Within PBEsol+SOC + Landauer transport, Ru at the Σ5 (210)[001] symmetric tilt grain boundary in fcc Ir (substituting for Ir, 1.21 solute atoms per nm²) (remark: the same calculation in r2SCAN missed its lab check on pure metals' clean boundaries; the solute hardly binds there; the solute's site lies off the boundary plane; may not be converged) is found to have a specific resistance added to the clean boundary's of 0.025 fΩ m², a specific resistance of 0.521 fΩ m², a mean electron reflection probability of 50.5 % and a Landauer conductance per area of 0.9681 ×10¹⁵ S/m².
Within DFT (r2SCAN), H interstitial in amorphous In-Zn-O (In:Zn = 1:1) (charge state -1, H bonded to In (1.80 Å), closest O 2.47 Å away from H) (remark: a learned potential made the glass; this method's wavenumbers just missed their lab check) is found to have a highest harmonic wavenumber of H of 1536 cm-1 and a Bader charge of H of -0.42 e.
a 4-atom Rh cluster on bare RuAl(110) (lowest flat-lying form) was studied in DFT (PBEsol), where its shortest Rh-Rh distance within the cluster equals 2.58 Å, its shortest distance to a surface Al atom equals 2.41 Å, its net Bader charge on the cluster equals -2.08 e, its net Hirshfeld spin moment on the cluster equals 0.0 μB and its adhesion energy against the free cluster frozen in this shape (positive if bound) equals 13.50 eV.
Within PBE0-D3(BJ)//ωB97X-D3(BJ), the gas-phase dissociative electron attachment e⁻ + GeMe2(OH)2 → GeMe2(OH) + OH⁻ (remark: not checked against measurements) is found to have a thermochemical threshold energy at 0 K of 2.87 eV.
[Zn(C$_4$H$_2$O$_4$)(H$_2$O)$_5$]⁰(aq) (octahedral, singlet, ligand bound by 1 carboxyl O; ligand, in any protonation state: maleate) was studied in ωB97M-V/SMD//B3LYP-D4 with no outer waters, where its Wiberg bond order from Zn to the ligand's carboxyl O equals 0.14, its lowest Wiberg bond order from Zn to water equals 0.10 and its highest Wiberg bond order from Zn to water equals 0.11.
F on O's site in amorphous In-Ga-Zn oxide (In:Ga:Zn = 1:3:2) (at an O site originally bonded to Ga at 1.85 Å, Ga at 1.87 Å, Ga at 1.89 Å, Fermi level at the conduction band minimum, against ½F2 and ½O2) was studied in HISS (remark: a learned potential made the glass; not checked against measurements; one site in one model; the ion has left its site, so it's more like an interstitial near a neutral vacancy), where its formation energy (charge -1) equals 0.97 eV.
gas-phase dissociative attachment (e + B(SiH$_3$) → SiH$_3$ + B⁻) was studied in B2GP-PLYP-D3(BJ)//ωB97X-D3(BJ) (remark: not checked against measurements; a structure keeps a stray imaginary mode), where its thermochemical threshold energy at 0 K equals 2.19 eV.
Within r2SCAN+rVV10, trimethylaluminium adsorbed on a full inhibitor layer of bis(dimethylamino)dimethylsilane (bound by SiMe2(NMe2)2 → SiC6H17N2* + ½ H2; 1.9 per nm²), less one molecule per cell, on bare (0001) face of ruthenium (1.57 nm² supercell) (remark: not checked against measurements) is found to have a molecular adsorption energy (negative if bound) of -2.00 eV.
cod adsorbed on Al-terminated θ-CuAl2(001) (cod: 1,5-cyclooctadiene) was studied in r2SCAN+rVV10//rev-vdW-DF2 (remark: the same calculation in rev-vdW-DF2 missed its lab check on binding energies), where its harmonic free energy of adsorption at 10 Pa (200 °C) equals -0.14 eV, its harmonic free energy of adsorption at 10 Pa (300 °C) equals 0.14 eV and its harmonic free energy of adsorption at 10 Pa (400 °C) equals 0.41 eV.
Within HSE06-D3(BJ)//r2SCAN+rVV10, the etch reaction LaF3(s) + pyridine(g) → LaF3(py)(g) (py = pyridine) of solid LaF$_3$ in P-3c1 (remark: only r2SCAN+rVV10 has a lab check's verdict) is found to have an overall reaction energy per atom removed of 3.31 eV.
Within rev-vdW-DF2//r2SCAN+rVV10, the reaction O(surface) + 2 HCl(g) → 2 Cl(surface) + H2O(g) on surface of amorphous HfO$_2$, initially clean, on which O atoms at an areal density of 7.5 nm⁻² have each been replaced with 2 Cl (1.20 nm² surface cell) (remark: not checked against measurements; a rebuilt layer, which a real surface needn't reach; one patch of a glass that a learned potential made; the slab may be too thin) is found to have a mean reaction energy (from zero up to this coverage) of -0.90 eV and a mean reaction energy (from 5.0 per nm² up to this coverage) of -0.21 eV.
one Na atom on a free-standing 1H-WSe$_2$ sheet with a WSe3 vacancy complex cut from the top side, three Se neighbours of the missing W being absent was studied in r2SCAN+rVV10 (remark: not checked against measurements; leaving the opening costs more), where its barrier to pass through the sheet from where it lands (from above) equals 1.17 eV and its barrier to pass through the sheet from where it lands (from below) equals 1.10 eV.
sulfur on the nitrogen site in freestanding monolayer h-BN was studied in rev-vdW-DF2 (remark: depends on the cell's size; a lower bound, as the guest's own compounds aren't counted; not checked against measurements), where its formation energy when neutral (B-rich, with S from α-S) equals 2.23 eV and its formation energy when neutral (N-rich, with S from α-S) equals 4.78 eV.
gaseous InMe2(StBu)⁻ (doublet, anion of: (tert-butanethiolato)dimethylindium) was studied in ωB97X-D3(BJ), where its Hirshfeld spin population on the tert-butanethiolato ligand equals 0.11.
Mg/Ta co-substituted wurtzite AlN with cation-site fractions of 16.7% Mg and 8.33% Ta (biaxially strained (+3%) (0001) film, single Al$_{36}$Mg$_8$Ta$_4$N$_{48}$ SQS, coherent polarization reversal through the layered hexagonal phase) was studied in r2SCAN+rVV10, where its volume per cation site (at the transition state) equals 19.94 Å³, its c/a ratio (at the transition state) equals 1.311 and its calculated band gap (at the transition state) equals 0.93 eV.
Within PBEsol on r2SCAN+rVV10 geometries, a ferroelectric Pca2_1 Hf$_{0.5}$Zr$_{0.5}$O$_2$(001) film sandwiched between W(110) electrodes under short-circuit conditions (8 cation layers thick, ordered alloy under +1% biaxial strain, bcc W strained to match the film, abrupt interfaces, single domain, polarization relative to cubic fluorite) (remark: the same calculation in r2SCAN+rVV10 missed its lab check; includes any change in the interface's bonding) is found to have a change in the electron barrier on polarization switching (pointing away from the electrode minus toward it) of -0.27 eV.
the gas-phase dissociative ionization e⁻ + SiEtF → SiEt + F⁺ + 2 e⁻ was studied in r2SCAN-D4//ωB97X-D3(BJ) (remark: not checked against measurements), where its thermochemical threshold energy at 0 K equals 23.72 eV.
Within ωB97M-V//ωB97X-D3(BJ), gaseous HfCl2(dmp) (name: dichloro(3-dimethylaminopropyl)hafnium) (remark: not checked against measurements) is found to have an adiabatic electron affinity of 0.54 eV.
Sn on Al's site in B2 NiAl in Pm-3m was studied in DFT (PBEsol) (remark: not checked against measurements), where its relaxation volume equals 7.2 Å³, its slope of the formation energy with tensile biaxial strain in the (001) plane equals -54 meV/% and its slope of the formation energy with tensile strain under uniaxial stress along [100] equals -16 meV/%.
Zn migration by the interstitial mechanism in TiC in Fm-3m was studied in DFT (r2SCAN), where its Bader charge of Zn (at the transition state) equals 0.43 e, its magnetic moment of Zn (at the transition state) equals 0.0 μB, its relaxation volume (at the transition state) equals 20.0 Å³, its shortest Zn-C distance (at the transition state) equals 1.80 Å and its shortest Zn-Ti distance (at the transition state) equals 2.10 Å.
interstitial O near the interface of Si4O5N2 on Si(001) (5.0 Å into the amorphous Si4O5N2 from interface 2, bonded to 1 N + 1 Si at charge 0, bonded to 2 Si at charge -2) was studied in DFT (r2SCAN) (remark: one site in one model; shallow levels aren't counted; its depth differs with its charge), where its stable charge with the Fermi level at the VBM of Si equals 0.00 e and its stable charge with the Fermi level at the CBM of Si equals -2 e.
Within DFT (r2SCAN), Ta on Ge's site in rutile GeO2 in P42/mnm (charge +1, atom: O with 2 Ge at 1.89 Å and 1 Ta at 1.97 Å, 2.0 Å from the defect) is found to have a Bader charge of O (ground state) of -1.27 e and a change in the Bader charge of O (from the perfect crystal) of 0.02 e.
Within harmonic transition-state theory on RPBE//rev-vdW-DF2, BC* dissociation into B* and C* on the Si-terminated NiSi$_2$(111) surface (remark: a lower minimum than the products' lies just after the saddle) is found to have a log10 of the backward rate constant in s⁻¹ (300 °C, per site at unit coverages) of 7.7.
the reaction RhH* + H* → Rh* + H2* on Si-terminated MnP-type RhSi(011) (axes b < a < c) was studied in harmonic transition-state theory on RPBE//rev-vdW-DF2 (remark: the saddle is only one stage's, and another may be higher; DFT didn't follow the whole path), where its log10 of the forward rate constant in s⁻¹ (200 °C, per site at unit coverages) equals 4.4, its log10 of the forward rate constant in s⁻¹ (300 °C, per site at unit coverages) equals 6.1, its log10 of the forward rate constant in s⁻¹ (400 °C, per site at unit coverages) equals 7.2 and its log10 of the backward rate constant in s⁻¹ (300 °C, per site at unit coverages) equals 7.6.